PET-MAD-S 1.6 (machine-learned potential) run on Ag₄Si (space group Im-3m) finished: average volume per atom = 20.2 Å3/atom
r²SCAN+rVV10 run on Sn2Ge3SeTe4 (space group R3m), -2.4% biaxial strain in the (11-20) plane, other dimensions held finished: E_strained − E_unstrained = 10.04 meV/atom, average in-plane stress (σ_xx + σ_yy)/2 (tensile > 0) = -2.557 GPa
GLLB-SC run on Ag₂WS₄ (silver tetrathiotungstate) (space group I-42m), +1% uniaxial deformation along [100] finished: theoretical minimum vertical band gap = 2.403 eV
PBEsol run on Al₄As₄InSb (space group R3m) finished: ΔE_f = -0.30 eV per atom
HSE06 run on HfO₆Sr₂Zr (space group Cm) (remark: doubtful: it includes the strain energy of another functional's geometry) finished: ΔE_mix vs. C2/m SrZrO₃ and C2/m SrHfO₃ = 0.133 meV/atom
evGW0@r²SCAN run on Ag2CdSnSTe3 (space group Cm), -3% uniaxial strain along [010] finished: theoretical minimum vertical band gap = 0.541 eV
PBEsol run on Al₃AsP₂ (space group Imm2), ε_biax = +1.5% in the (100) plane, all other strains zero finished: nearest-neighbor distance averaged over all atoms = 2.407 Å, shortest bond length from P to its first coordination sphere = 2.397 Å, longest P–neighbour distance in the first coordination sphere = 2.400 Å
r2SCAN run on Ga₂SeTe₂ (space group Imm2), at a pressure of 2 GPa finished: average volume per atom = 28.4 Å3/atom
HSE06 run on TaZr₄ (space group P-1) (remark: doubtful: it relaxed to a cell whose proportions differ from the given one's by over 8%) finished: DOS near E_F (about ±0.4 eV) = 1.052 states/eV per atom
r²SCAN+SOC run on CdPt (space group P4/nmm) finished: theoretical band gap = 0.00 eV
PET-OMAD-S (machine-learned potential) run on AgPtTi₆ (space group Pm-3) finished: lowest zone-center optical phonon frequency (negative if imaginary) = 120.7 cm⁻¹
PBEsol run on Ni₂ZnZr (space group P4/mmm) finished: average volume per atom = 13.7 Å3/atom